Relaxed structures from a DFT study of chd adsorbed on Ru(0001) precovered with 5.9 Cl per nm²

They can include metastable forms and reference structures, such as a clean host or a free molecule. Learned potentials proposed many of the starting structures, and made any amorphous part.

A slab (C6Cl6H8Ru64), relaxed in rev-vdW-DF2 with the first 32 atoms held:
84
Lattice="10.8425 0 0 -5.4212 9.3898 0 0 0 25" pbc="T T F"
Ru 0 1.565 6
Ru 2.711 1.565 6
Ru 5.421 1.565 6
Ru 8.132 1.565 6
Ru -1.355 3.912 6
Ru 1.355 3.912 6
Ru 4.066 3.912 6
Ru 6.777 3.912 6
Ru -2.711 6.26 6
Ru 0 6.26 6
Ru 2.711 6.26 6
Ru 5.421 6.26 6
Ru -4.066 8.607 6
Ru -1.355 8.607 6
Ru 1.355 8.607 6
Ru 4.066 8.607 6
Ru 1.355 0.783 8.138
Ru 4.066 0.783 8.138
Ru 6.777 0.783 8.138
Ru 9.487 0.783 8.138
Ru 0 3.13 8.138
Ru 2.711 3.13 8.138
Ru 5.421 3.13 8.138
Ru 8.132 3.13 8.138
Ru -1.355 5.477 8.138
Ru 1.355 5.477 8.138
Ru 4.066 5.477 8.138
Ru 6.777 5.477 8.138
Ru -2.711 7.825 8.138
Ru 0 7.825 8.138
Ru 2.711 7.825 8.138
Ru 5.421 7.825 8.138
Ru 6.772 3.911 10.248
Ru 2.705 1.547 10.284
Ru 0.016 1.554 10.267
Ru 5.424 1.565 10.261
Ru 8.135 1.56 10.255
Ru -1.354 3.918 10.257
Ru 1.364 3.907 10.279
Ru 4.072 3.897 10.267
Ru -2.712 6.267 10.263
Ru 0.006 6.257 10.265
Ru 2.709 6.262 10.289
Ru 5.423 6.276 10.277
Ru -4.057 8.607 10.261
Ru -1.358 8.606 10.269
Ru 1.37 8.596 10.276
Ru 4.065 8.6 10.276
Ru 4.104 0.79 12.337
Ru 6.758 0.78 12.3
Ru 9.473 0.799 12.304
Ru -0.029 3.112 12.31
Ru 2.719 3.133 12.317
Ru 8.146 3.131 12.281
Ru 5.456 3.15 12.316
Ru 6.773 5.439 12.306
Ru -1.353 5.488 12.305
Ru 4.058 5.463 12.308
Ru -0.006 7.797 12.316
Ru 1.389 0.784 12.389
Ru 1.342 5.456 12.367
Ru -2.738 7.808 12.377
Ru 2.719 7.833 12.375
Ru 5.471 7.837 12.369
Cl 5.545 0.726 14.346
Cl -1.467 2.546 14.281
Cl 2.778 4.491 14.301
Cl -0.2 6.22 14.296
Cl 6.175 4.308 14.389
C -3.246 7.565 14.514
C 6.135 7.79 14.485
C -5.13 9.152 14.474
C 1.269 0.824 14.577
H -2.998 6.517 14.718
Cl 2.703 7.9 14.698
H 4.659 9.356 14.684
H 0.837 1.806 14.784
H 5.449 7.04 14.896
H 3.288 1.225 15.217
H -1.433 8.372 15.4
C 2.462 0.55 15.474
C -2.52 8.469 15.51
H 2.147 0.858 16.49
H -2.755 8.053 16.509

A slab (C6Cl6H8Ru64), relaxed in rev-vdW-DF2 with the first 32 atoms held:
84
Lattice="10.8425 0 0 -5.4212 9.3898 0 0 0 25" pbc="T T F"
Ru 0 1.565 6
Ru 2.711 1.565 6
Ru 5.421 1.565 6
Ru 8.132 1.565 6
Ru -1.355 3.912 6
Ru 1.355 3.912 6
Ru 4.066 3.912 6
Ru 6.777 3.912 6
Ru -2.711 6.26 6
Ru 0 6.26 6
Ru 2.711 6.26 6
Ru 5.421 6.26 6
Ru -4.066 8.607 6
Ru -1.355 8.607 6
Ru 1.355 8.607 6
Ru 4.066 8.607 6
Ru 1.355 0.783 8.138
Ru 4.066 0.783 8.138
Ru 6.777 0.783 8.138
Ru 9.487 0.783 8.138
Ru 0 3.13 8.138
Ru 2.711 3.13 8.138
Ru 5.421 3.13 8.138
Ru 8.132 3.13 8.138
Ru -1.355 5.477 8.138
Ru 1.355 5.477 8.138
Ru 4.066 5.477 8.138
Ru 6.777 5.477 8.138
Ru -2.711 7.825 8.138
Ru 0 7.825 8.138
Ru 2.711 7.825 8.138
Ru 5.421 7.825 8.138
Ru 0.005 1.545 10.272
Ru 2.693 1.556 10.296
Ru 5.43 1.558 10.257
Ru 8.141 1.562 10.286
Ru -1.349 3.898 10.269
Ru 1.353 3.902 10.267
Ru 4.067 3.918 10.253
Ru 6.787 3.91 10.258
Ru -2.713 6.261 10.268
Ru 0.009 6.259 10.267
Ru 2.721 6.267 10.263
Ru 5.425 6.281 10.297
Ru -4.072 8.616 10.282
Ru -1.355 8.606 10.271
Ru 1.366 8.607 10.265
Ru 4.09 8.607 10.264
Ru 4.105 0.797 12.311
Ru 6.743 0.798 12.318
Ru 9.48 0.764 12.327
Ru 0.003 3.132 12.314
Ru 5.408 3.137 12.288
Ru 2.745 3.156 12.311
Ru 8.113 3.154 12.326
Ru 1.357 5.446 12.318
Ru 6.784 5.434 12.319
Ru -1.36 5.484 12.29
Ru 4.059 5.452 12.314
Ru -2.702 7.816 12.3
Ru 0.009 7.83 12.316
Ru 2.696 7.808 12.299
Ru 1.368 0.816 12.472
Ru 5.424 7.832 12.46
H 8.904 0.611 14.11
Cl 3.804 4.127 14.342
Cl -1.503 7.066 14.294
Cl 5.417 1.019 14.376
Cl 7.372 4.213 14.391
Cl 0.325 4.363 14.354
Cl 1.779 7.402 14.445
C -3.734 9.341 14.523
C -4.572 8.142 14.567
C 4.862 8.247 14.607
C 1.088 1.225 14.691
H -2.67 9.23 14.733
C 9.63 0.185 14.913
H 1.762 2.046 14.949
H -4.107 7.202 14.87
H 4.315 7.362 14.934
H -0.733 2.253 15.306
C -0.256 1.268 15.381
H 8.833 0.016 15.66
H -0.046 1.106 16.459

A slab (C6Cl6H8Ru64), relaxed in rev-vdW-DF2 with the first 32 atoms held:
84
Lattice="10.8425 0 0 -5.4212 9.3898 0 0 0 25" pbc="T T F"
Ru 0 1.565 6
Ru 2.711 1.565 6
Ru 5.421 1.565 6
Ru 8.132 1.565 6
Ru -1.355 3.912 6
Ru 1.355 3.912 6
Ru 4.066 3.912 6
Ru 6.777 3.912 6
Ru -2.711 6.26 6
Ru 0 6.26 6
Ru 2.711 6.26 6
Ru 5.421 6.26 6
Ru -4.066 8.607 6
Ru -1.355 8.607 6
Ru 1.355 8.607 6
Ru 4.066 8.607 6
Ru 1.355 0.783 8.138
Ru 4.066 0.783 8.138
Ru 6.777 0.783 8.138
Ru 9.487 0.783 8.138
Ru 0 3.13 8.138
Ru 2.711 3.13 8.138
Ru 5.421 3.13 8.138
Ru 8.132 3.13 8.138
Ru -1.355 5.477 8.138
Ru 1.355 5.477 8.138
Ru 4.066 5.477 8.138
Ru 6.777 5.477 8.138
Ru -2.711 7.825 8.138
Ru 0 7.825 8.138
Ru 2.711 7.825 8.138
Ru 5.421 7.825 8.138
Ru 0.006 1.566 10.274
Ru 2.725 1.56 10.278
Ru 5.417 1.572 10.289
Ru 8.136 1.565 10.264
Ru -1.361 3.905 10.276
Ru 1.347 3.906 10.261
Ru 4.085 3.908 10.278
Ru 6.773 3.919 10.29
Ru -2.718 6.247 10.276
Ru 0.003 6.246 10.252
Ru 5.419 6.237 10.27
Ru 2.716 6.252 10.261
Ru -4.06 8.6 10.271
Ru -1.35 8.62 10.268
Ru 1.366 8.614 10.261
Ru 4.071 8.599 10.264
Ru 1.346 0.746 12.325
Ru 6.79 0.771 12.305
Ru 9.465 0.77 12.298
Ru 0.028 3.132 12.324
Ru 2.672 3.125 12.31
Ru 8.146 3.138 12.329
Ru -1.33 5.498 12.316
Ru 1.377 5.482 12.293
Ru 4.04 5.489 12.327
Ru -2.686 7.816 12.312
Ru -0.008 7.806 12.276
Ru 2.716 7.818 12.314
Ru 5.445 7.836 12.302
Ru 4.054 0.781 12.368
Ru 5.487 3.12 12.442
Ru 6.794 5.477 12.443
H 8.588 2.9 14.117
Cl 8.121 0.034 14.277
Cl -1.023 6.964 14.269
Cl 1.256 2.843 14.362
Cl 2.494 5.994 14.364
Cl -4.752 8.787 14.399
C 6.315 2.774 14.55
C 5.706 5.177 14.493
C 5.311 3.779 14.565
Cl 3.879 0.711 14.691
C 7.072 5.532 14.66
H 4.953 5.943 14.685
H 5.987 1.779 14.852
C 7.745 3.121 14.889
H 4.302 3.525 14.898
H -3.588 6.576 14.922
C 7.94 4.537 15.39
H -1.84 4.806 15.361
H 8.104 2.384 15.629
H 7.637 4.575 16.457

A slab (C6Cl6H8Ru64), relaxed in rev-vdW-DF2 with the first 32 atoms held:
84
Lattice="10.8425 0 0 -5.4212 9.3898 0 0 0 25" pbc="T T F"
Ru 0 1.565 6
Ru 2.711 1.565 6
Ru 5.421 1.565 6
Ru 8.132 1.565 6
Ru -1.355 3.912 6
Ru 1.355 3.912 6
Ru 4.066 3.912 6
Ru 6.777 3.912 6
Ru -2.711 6.26 6
Ru 0 6.26 6
Ru 2.711 6.26 6
Ru 5.421 6.26 6
Ru -4.066 8.607 6
Ru -1.355 8.607 6
Ru 1.355 8.607 6
Ru 4.066 8.607 6
Ru 1.355 0.783 8.138
Ru 4.066 0.783 8.138
Ru 6.777 0.783 8.138
Ru 9.487 0.783 8.138
Ru 0 3.13 8.138
Ru 2.711 3.13 8.138
Ru 5.421 3.13 8.138
Ru 8.132 3.13 8.138
Ru -1.355 5.477 8.138
Ru 1.355 5.477 8.138
Ru 4.066 5.477 8.138
Ru 6.777 5.477 8.138
Ru -2.711 7.825 8.138
Ru 0 7.825 8.138
Ru 2.711 7.825 8.138
Ru 5.421 7.825 8.138
Ru -0.004 1.56 10.274
Ru 2.724 1.567 10.264
Ru 5.422 1.58 10.286
Ru 8.14 1.566 10.266
Ru -1.354 3.92 10.261
Ru 1.364 3.917 10.265
Ru 4.086 3.919 10.258
Ru 6.768 3.919 10.262
Ru -2.724 6.247 10.296
Ru 2.727 6.246 10.287
Ru 5.427 6.244 10.263
Ru -0.005 6.253 10.259
Ru -4.055 8.598 10.261
Ru -1.359 8.6 10.256
Ru 1.37 8.612 10.251
Ru 4.073 8.608 10.265
Ru 4.057 0.744 12.326
Ru 1.375 0.796 12.292
Ru 6.78 0.758 12.309
Ru 0.021 3.137 12.298
Ru 2.713 3.129 12.306
Ru 8.151 3.119 12.294
Ru -1.32 5.486 12.329
Ru 1.321 5.485 12.327
Ru 0.026 7.84 12.285
Ru 2.693 7.837 12.311
Ru 5.422 7.846 12.293
Ru -2.684 7.85 12.326
Ru 9.475 0.769 12.37
Ru 5.431 3.139 12.38
Ru 4.081 5.477 12.379
Ru 6.737 5.452 12.413
Cl 1.479 2.417 14.259
Cl 1.491 8.687 14.301
Cl 8.948 2.354 14.402
Cl -0.035 5.543 14.392
Cl -2.001 8.933 14.39
Cl 5.132 8.916 14.402
C 5.723 3.242 14.542
C 6.491 4.495 14.531
C 4.314 5.673 14.541
C 5.782 5.718 14.529
H 6.351 2.369 14.756
H 7.539 4.491 14.842
H 6.3 6.629 14.839
H 3.867 6.651 14.754
H 3.847 2.42 15.241
H 2.668 4.46 15.253
C 4.505 3.271 15.459
C 3.736 4.604 15.463
H 4.894 3.083 16.479
H 3.779 5.034 16.482

A slab (C6Cl6H8Ru64), relaxed in rev-vdW-DF2 with the first 32 atoms held:
84
Lattice="10.8425 0 0 -5.4212 9.3898 0 0 0 25" pbc="T T F"
Ru 0 1.565 6
Ru 2.711 1.565 6
Ru 5.421 1.565 6
Ru 8.132 1.565 6
Ru -1.355 3.912 6
Ru 1.355 3.912 6
Ru 4.066 3.912 6
Ru 6.777 3.912 6
Ru -2.711 6.26 6
Ru 0 6.26 6
Ru 2.711 6.26 6
Ru 5.421 6.26 6
Ru -4.066 8.607 6
Ru -1.355 8.607 6
Ru 1.355 8.607 6
Ru 4.066 8.607 6
Ru 1.355 0.783 8.138
Ru 4.066 0.783 8.138
Ru 6.777 0.783 8.138
Ru 9.487 0.783 8.138
Ru 0 3.13 8.138
Ru 2.711 3.13 8.138
Ru 5.421 3.13 8.138
Ru 8.132 3.13 8.138
Ru -1.355 5.477 8.138
Ru 1.355 5.477 8.138
Ru 4.066 5.477 8.138
Ru 6.777 5.477 8.138
Ru -2.711 7.825 8.138
Ru 0 7.825 8.138
Ru 2.711 7.825 8.138
Ru 5.421 7.825 8.138
Ru 5.423 1.569 10.247
Ru 0.005 1.568 10.278
Ru 2.696 1.555 10.274
Ru 8.135 1.568 10.257
Ru -1.339 3.904 10.277
Ru 1.355 3.916 10.303
Ru 4.079 3.913 10.271
Ru 6.785 3.909 10.258
Ru -2.712 6.262 10.264
Ru 0.008 6.253 10.264
Ru 2.715 6.253 10.281
Ru 5.435 6.269 10.283
Ru -4.061 8.597 10.258
Ru -1.36 8.599 10.26
Ru 1.349 8.604 10.258
Ru 4.081 8.6 10.266
Ru 4.087 0.792 12.295
Ru 6.783 0.769 12.285
Ru 9.46 0.793 12.304
Ru 2.73 3.101 12.316
Ru 5.424 3.107 12.304
Ru 8.125 3.145 12.309
Ru 6.788 5.44 12.335
Ru -1.334 5.497 12.309
Ru 4.058 5.479 12.317
Ru -0.012 7.819 12.309
Ru 2.701 7.862 12.309
Ru 1.358 0.725 12.363
Ru 0.002 3.121 12.375
Ru 1.382 5.509 12.396
Ru 5.426 7.794 12.38
Ru -2.719 7.856 12.374
Cl 7.814 0.023 14.305
Cl 4.283 2.187 14.297
Cl -0.169 6.447 14.293
Cl 7.432 4.149 14.357
Cl 2.952 5.258 14.407
C 1.671 0.189 14.485
C -2.815 8.435 14.509
C -5.138 9.257 14.458
C 5.282 7.88 14.561
H 10.416 0.677 14.66
Cl -0.014 3.129 14.697
H -1.787 8.755 14.724
H 4.214 7.755 14.76
H 1.958 1.158 14.906
H 5.936 5.936 15.222
H -2.616 6.435 15.341
C 6.116 6.991 15.464
C -3.23 7.332 15.485
H 5.699 7.126 16.481
H -2.965 7.713 16.491
